Calculated properties

r2SCAN+rVV10 gives ZnMnTe2 (R3m) a net moment of 0.00 μB/atom.
r2SCAN+U, at the ground state's structure predicts that stillwellite-type BaBPO<sub>5</sub> has an estimated depth of Ce³⁺'s 5d level below the conduction band of 2.32 eV.